| crystal | space group | functional | band gap at 300 K, with r2SCAN's phonons [eV] |
|---|---|---|---|
| O4PtZn2 | Imma | HSE06's gap, shifted by Allen-Heine-Cardona theory (r2SCAN) and a learned potential's expansion (of a structure that only it relaxed) | 2.07 |